[PBEsol on HSE06 geometries] wurtzite GaN in P63mc, Sc on Ga's site next to interstitial N, charge +2, spin 1/2, about Cs symmetry, nucleus: Ga with 4 N at 1.92 to 1.97 Å, 4.68 Å from the atom with the most spin, mean of 2 alike (remark: the isotropic part lacks core polarization): isotropic hf interaction constant a of ⁶⁹Ga = 6.22 MHz, dipolar hyperfine coupling T(⁶⁹Ga) (A∥ = A_iso + 2T) = 1.10 MHz
[GGA-PBEsol] perovskite CaTiO3 with 2 Na for Ca and 1 O vacancy in 8 formula units, lowest arrangement found, stress-free, space group P1, pseudocubic axes a ≤ b ≤ c (remark: the same calculation in r2SCAN+rVV10 missed its lab check; the perovskite cell's tilts and polarity may come from its cation order; the cell is polar, so this may be a frozen ferroelectric's response): ω_soft (E ∥ a) = 84 cm⁻¹, b-axis soft-mode frequency = 84 cm⁻¹, soft-mode frequency ωs in the c direction = 86 cm⁻¹, relative contribution of the soft mode to the lattice dielectric constant along a = 0.21, soft-mode fraction of the ionic dielectric constant along b = 0.10, soft-mode share of the c-axis lattice permittivity = 0.28
[r2SCAN-D4/SMD//B3LYP-D4] the aqueous oxidation of the Si-Ge bond of Si(OH)3-GeH3 (a cluster model of SiGe) by ClO⁻, 3 further explicit waters, etchant at 1 mol/L, one-step oxidation (remark: this method missed its lab check; only the oxidant's O transfer was searched, and its Cl transfer may be much faster; ωB97M-V's barriers for Ge and SiGe are far above those from measured etch rates): Gibbs free energy barrier at 25 °C (largest rise from the reactants or any preceding minimum) = 33.8 kJ mol⁻¹, log10 of the per-bond transition state theory rate in s⁻¹ at 25 °C in 1 M etchant = 6.9
[PBEsol on HSE06 geometries] GaAs, pair made of Be replacing Ga and O replacing As, charge -1, spin 1/2, about Cs symmetry, nucleus: As with 4 Ga at 2.46 Å, 6.21 Å from the atom with the most spin, mean of 2 alike (remark: this charge is never the stable one): N↑ − N↓ in the atom's Voronoi cell = 0.017 electrons
[r²SCAN] m-HfO2, pair made of S replacing O and Ti replacing Hf, charge +2, on the O site with 3 Hf at 2.04 to 2.14 Å, atom: O with 1 S at 1.68 Å, 1 Ti at 2.19 Å and 2 Hf at 2.22 to 2.26 Å, 1.7 Å from the defect: ground-state Bader charge of O = -1.20 e, change in O Bader charge relative to the perfect crystal = 0.09 e
[HSE06] ordered Mg0.25Zn0.75Se in P-43m, F replacing Se, an ordered alloy, with the pure elements as reservoirs (remark: not checked against measurements): E_form (EF at midgap) = -1.85 eV, lowest-formation-energy charge state at midgap = 1 e, defect formation energy at the valence band maximum (q = +1) = -3.17 eV, defect formation energy at the valence band maximum (q = -1) = 1.44 eV
[HSE06] As_Ga near the Al2O3/cation-terminated In0.5Ga0.5As(001) interface, 6.5 Å into the In0.5Ga0.5As from interface 1, the upper cation-terminated (001) face of In0.5Ga0.5As against Al2O3, at a site bonded to 4 As (remark: one site in one model; this method missed its lab check): isotropic HFCC (75As) of the atom with the largest spin population, charge state +1 = 312.9 MHz
[G0W0@ωB97X-D3(BJ)//ωB97X-D3(BJ)] gaseous IrOBr2, name: dibromooxoiridium (remark: not checked against measurements): electron binding energy of occupied level 7, numbered downward from the highest with degenerate levels taken together = 11.7 eV, electron binding energy of occupied level 8, numbered downward from the highest with degenerate levels taken together = 12.0 eV, electron binding energy of occupied level 9, numbered downward from the highest with degenerate levels taken together = 12.0 eV, electron binding energy of occupied level 10, numbered downward from the highest with degenerate levels taken together = 12.6 eV, electron binding energy of occupied level 11, numbered downward from the highest with degenerate levels taken together = 12.7 eV, electron binding energy of occupied level 12, numbered downward from the highest with degenerate levels taken together = 14.1 eV
[r²SCAN] Nb, He interstitial migration, path: the lowest for long-range travel (remark: an unconfirmed saddle; the same calculation in PBEsol missed its lab check): migration volume (positive if pressure raises the barrier) = 0.3 Å^3, rate of change of the diffusion barrier with equibiaxial tensile strain in the (110) plane, lowest value over orientations = -3 meV/%, strain derivative of the migration barrier for biaxial strain in the (110) plane (tensile positive), maximum over orientations = -1 meV/%, minimum strain derivative of the migration barrier over orientations, uniaxial stress along [100] (tensile strain positive) = -1 meV/%, (∂Em/∂ε)_max over orientations, uniaxial stress along [100], tension positive = -1 meV/%
[HSE06 ΔSCF on r2SCAN geometries] amorphous In-Zn oxide (In:Zn = 1:3), Zn atom (neighbours O at 1.95, 1.98 and 2.05 Å; H at 1.70 Å; nearest metal In at 3.03 Å; 1.7 Å from the defect) at an O vacancy holding one H (charge -1; as H on metal; the missing O was bonded to 1 In and 3 Zn; nearest metals Zn at 1.5 Å, Zn at 1.9 Å, In at 2.2 Å, Zn at 2.7 Å and Zn at 2.9 Å) (remark: not checked against measurements; a learned potential made the glass; it may ionize in a larger cell; metals trap two of the electrons, and in HSE06 such forms are almost never as stable as charge +1; without the cell's charged background, about 0.2 eV higher per unit of positive charge): Zn 2p core-level shift (CLS) from the mean Zn binding energy in the pristine film = 0.10 eV
[GGA-PBEsol] 4-atom Sb cluster on the bare, p(2×2)-reconstructed Si(100) surface with buckled dimers, lowest form found, unreacted with the surface (remark: the same calculation in r2SCAN+rVV10 missed its lab check): average energy per atom needed to remove all atoms of the cluster from the surface to vacuum as free atoms = 3.75 eV, fragmentation energy into adsorbed clusters of 2 and 2 atoms = -0.78 eV
[HSE06 on r2SCAN geometries] SiC in P63mc, substitutional Ga on the Si site at the Si-core 90° Shockley partial in the basal plane, 4H polytype, Burgers vector 1/3⟨1-100⟩, line along ⟨11-20⟩, glide plane (0001), core structure: glide set, with the single-period reconstruction, one defect per 12.3 Å of line (remark: not checked against measurements): lowest-formation-energy charge state in the dislocation core, EF at midgap = -1 e, stable q (bulk site, EF − EV = Eg/2) = -1 e, ε(+1/-1) − E_VBM,bulk at the core = 1.47 eV, Fermi level above the bulk VBM at which the defect in the bulk changes between charge states 0 and -1 = 0.17 eV
[LC-ωPBE-D3(BJ)/SMD//B3LYP-D4] aqueous Si(GeH3)(OH)2-GeH3 + F⁻ reaction (Si–Ge cleavage, SiGe cluster model), 2 further explicit waters, etchant at 1 mol/L, associative path (remark: this method missed its lab check): relative Gibbs energy of the pre-reactive complex (25 °C, separated reactants as zero) = 3.9 kJ mol⁻¹, activation free energy from the separated reactants to the first transition state (Si–F bond formation) at 25 °C = 30.9 kJ mol⁻¹, ΔG of the first intermediate (adduct) vs. separated reactants at 25 °C = 20.8 kJ mol⁻¹, Gibbs free energy of TS2 (Si–Ge bond cleavage) relative to the separated reactants at 25 °C = 34.5 kJ mol⁻¹, ΔG of the second intermediate vs. separated reactants (bond broken, new group bound to the center, 25 °C) = 17.9 kJ mol⁻¹, ΔG(TS3, H transfer) vs. separated reactants at 25 °C = 20.6 kJ mol⁻¹
[G0W0@ωB97X-D3(BJ)//ωB97X-D3(BJ)] gaseous GaCl2(OtBu), name: (tert-butoxo)dichlorogallium (remark: not checked against measurements): electron binding energy of occupied level 14, numbered downward from the highest with degenerate levels taken together = 22.8 eV, electron binding energy of occupied level 15, numbered downward from the highest with degenerate levels taken together = 24.9 eV, electron binding energy of occupied level 16, numbered downward from the highest with degenerate levels taken together = 24.9 eV, electron binding energy of occupied level 17, numbered downward from the highest with degenerate levels taken together = 25.3 eV, electron binding energy of occupied level 18, numbered downward from the highest with degenerate levels taken together = 27.5 eV, electron binding energy of occupied level 19, numbered downward from the highest with degenerate levels taken together = 27.8 eV
[GGA-PBEsol] intragranular diffusion of F in bulk Rh (remark: the same calculation in r2SCAN missed its lab check): migration barrier of the F_Rh–V_Rh complex = 2.00 eV, ΔEm, F interstitial = 0.84 eV
[r²SCAN] amorphous In-Ga-Zn-O (In:Ga:Zn = 2:1:3), O atom (bonded to 1 In and 2 Zn; 3.20 Å from the defect) at an O vacancy holding one H (charge -1; as H on metal; the missing O was bonded to 1 Ga and 3 Zn; nearest metals Ga at 1.8 Å, Zn at 1.9 Å, Zn at 2.5 Å, Zn at 2.9 Å and Zn at 3.3 Å) (remark: such values missed their lab check; a learned potential made the glass; it may ionize in a larger cell; metals trap two of the electrons, and in HSE06 such forms are almost never as stable as charge +1): oxygen-17 quadrupolar coupling C_Q = 5.41 MHz, quadrupole asymmetry parameter η = 0.52
[optB88-vdW//rev-vdW-DF2] dissociation of adsorbed HF into F and H on the mixed Al/Ir-terminated (110) surface of IrAl at a precoverage of 11.7 F per nm², 1.02 nm² cell (remark: the same calculation in rev-vdW-DF2 missed its lab check on clean surfaces' barriers; the surface itself rearranges; the layer rearranges into a lower form than its reference; the layer has a lower arrangement that the search missed; counts from the reactant's rearranged layer; the top may be too high, as its layer is in a higher form than the reactant's; may include a further rebuilding of the surface): ETS − EIS, with the adsorbed reactant as initial state = 0.75 eV
[optB88-vdW//rev-vdW-DF2] SiH3CH3* → CH3* + SiH3* on tetragonal MoSi2(112) (Si-terminated) with 1.8 C6H6/nm² preadsorbed, 1.65 nm² cell (remark: the same calculation in rev-vdW-DF2 missed its lab check on clean surfaces' barriers; the clean surface was searched harder than the layer; the clean surface's cell may differ in width): ETS(covered) − ETS(clean), both relative to the gas phase = 0.25 eV
[PBEsol + non-self-consistent spin-orbit coupling on rescaled r2SCAN geometries] Pd2Al3 in P-3m1, free-standing 0.82 nm diameter [0001] nanowire, 17 atoms per repeat, as Al10Pd7: g(EF), electronic density of states per atom at the Fermi level = 0.456 states/(eV atom)
[r2SCAN+rVV10] 2-atom manganese cluster on oxygen-covered Mo(110) (1/2 monolayer, three-fold hollows, 2×1), lowest form found, including any reaction with the surface (remark: it reacts with the surface, and a lower structure may well be missing): shortest intracluster Mn–Mn distance = 2.59 Å, min. distance to a surface oxygen atom = 2.00 Å, net atomic charge summed over the cluster, Bader method = 1.29 e, cluster net spin magnetic moment from Hirshfeld analysis = 0.4 μB, cluster–substrate binding energy excluding the relaxation of the detached cluster (positive = bound) = 5.37 eV
[r²SCAN] Sc-substituted polar orthorhombic HfO2 with Sc on 6.25% of cation sites and 1.56% of the O sites vacant to compensate it, (111) film at -1% biaxial strain, one quasi-random Hf30Sc2O63 cell, uniform polarization reversal through the tetragonal structure (remark: the same calculation in r2SCAN+rVV10 missed its lab check; real films switch at far lower fields): intrinsic switching field from the maximum slope of the energy path, forward = 15.8 MV/cm, intrinsic coercive field from the maximum slope of the switching path, backward = 13.5 MV/cm
[DD-PBE0 on HSE06 geometries] hafnon (HfSiO4), pair made of La replacing Hf and Ti replacing Hf, charge +1, spin 1, about C1 symmetry, nucleus: La with 8 O at 2.31 to 2.46 Å, part of the defect, 4.83 Å from the atom with the most spin: N↑ − N↓ in the atom's Voronoi cell = 0.007 electrons
[RPBE ΔSCF on r2SCAN+rVV10 geometries] clean TiN(100), N atom (bonded to H, and to Ti of the surface) of intact adsorbed NH, coverage 0.86 per nm² (remark: not checked against measurements; a bond of the surface opens): shift in N 1s core ionisation energy (binding energy plus adsorbate-free surface work function) relative to nitrogen attached to 3 H in NH3 gas = -6.95 eV
[detailed balance with unit sticking on r2SCAN+rVV10//rev-vdW-DF2] AlHI2 adsorbate on Al/Cu-terminated η2-CuAl(001) slab (axes b < c < a) (remark: the same calculation in rev-vdW-DF2 missed its lab check on binding energies): log10(kd/s⁻¹) for desorption at 200 °C = -7.8, log10(kd/s⁻¹) for desorption at 300 °C = -3.5, log10(kd/s⁻¹) for desorption at 400 °C = -0.4
[GGA-PBEsol] (101) surface of α-cristobalite SiO2 with 4.9 Q³ silanols/nm², band of the bend of OH bonded to Ge (the higher in wavenumber of 2 such; one mode per cell) at the reacting site after the step Ge-O-H* + Hf(NMe2)4 → Ge-O-Hf(NMe2)3* + HNMe2 (earlier: GeCl4 binds at O-H and loses Cl as HCl, then H2O replaces the grafted group's Cl with OH, releasing HCl (three times)), 1.6 nm² cell (remark: not checked against measurements; the product may have lower forms; rough, from few k-points): per-cell infrared absorption intensity summed over x and y in the surface plane = 130 km/mol
[r2SCAN with HSE06 band edges] HfZrO4 in P21, Li on Hf's site, an ordered alloy, with the pure elements as reservoirs (remark: not checked against measurements): E_form (EF at midgap) = 6.73 eV, lowest-formation-energy charge state at midgap = -3 e
[r2SCAN on HSE06 geometries] sapphire (Al2O3), pair made of C replacing Al and La replacing Al, charge 0, spin 1/2, about C1 symmetry, nucleus: Al with 6 O at 1.76 to 2.05 Å, 2.44 Å from the atom with the most spin (remark: the isotropic part lacks core polarization): isotropic hyperfine parameter a for ²⁷Al = 13.7 MHz, axial part b of the aluminum-27 hyperfine interaction (A∥ = A_iso + 2b) = 1.15 MHz
[r²SCAN] Mo2N in I41/amd, interstitial Pd (remark: not checked against measurements; the host's order may not be its lowest; the perfect host can distort, which makes this less sure; the ideal crystal is unstable in this method; a lower, disordered structure isn't counted): heat of solution of Pd from bulk palladium = 4.13 eV
[r²SCAN] Ge, pair made of In on a lattice site and P on a lattice site, at the measured lattice, charge 0 (remark: such values missed their lab check; one k-point can split like atoms by about 0.3 eV): initial-state Ge 2p core-level binding-energy shift relative to the perfect crystal, averaged over 3 atoms 3.0 Å from the defect center = 0.39 eV, initial-state Ge 2p core-level binding-energy shift relative to the perfect crystal, averaged over 3 atoms 3.2 Å from the defect center = -0.43 eV, initial-state Ge 2p core-level binding-energy shift relative to the perfect crystal, averaged over 5 atoms 4.1 Å from the defect center = 0.10 eV, initial-state Ge 2p core-level binding-energy shift relative to the perfect crystal, averaged over 3 atoms 5.0 Å from the defect center = 0.06 eV
[ωB97M-V//ωB97X-D3(BJ)] gaseous LaCp2(SiH3), name: bis(cyclopentadienyl)(silyl)lanthanum: contribution of lanthanum 5d atomic orbitals to the molecular orbital holding the excess electron in the relaxed anion = 49 %, contribution of lanthanum 6s atomic orbitals to the molecular orbital holding the excess electron in the relaxed anion = 26 %, contribution of carbon 2p atomic orbitals to the molecular orbital holding the excess electron in the relaxed anion = 9 %, proportion of the additional electron's orbital in the relaxed negative ion not described by the free atoms' occupied shells = 16 %, r.m.s. radius of the attached electron's orbital in the geometry-optimised anion = 2.7 Å
[LDA] SnSSe/ZrS2 van der Waals bilayer sliding from AbC AcB to AbC BaC stacking, upper SnSSe layer with S facing ZrS2, Se facing vacuum and Sn in between, sites lettered from the bottom, anions in capitals, strained to a common lattice (remark: not checked against measurements): in-plane lattice parameter a = 3.650 Å, change in the vacuum-to-vacuum electric potential difference, top minus bottom = -93.9 mV, out-of-plane 2D switchable polarisation (magnitude of ΔPz/2) = 0.416 pC/m, energy barrier for layer sliding, leaving AbC AcB stacking = 23.89 meV per unit cell, areal sliding energy barrier out of AbC AcB stacking = 2.071 meV/Å^2, energy barrier for layer sliding, leaving AbC BaC stacking = 6.84 meV per unit cell
[HSE06 ΔSCF] amorphous Al2O3 on amorphous InGaZnO4, O atom (bonded to 1 Al at 1.79 Å, 1 Ga at 1.80 Å and 1 In at 2.23 Å; 2.4 Å from the defect's centre; 0.4 Å into the amorphous InGaZnO4 from the interface) at an O vacancy (charge +2; 0.2 Å into the amorphous InGaZnO4 from the interface) in a stack (remark: atoms' shifts narrowly missed their lab check; one small model of the interface; includes a wider rearrangement of the stack; not converged with the cell's size): ΔEB(O 1s) relative to the same atom in the defect-free system = 0.89 eV